r²SCAN gives Ca15Ge8SiO32 in P1 a volume of 14.4 Å³ per atom.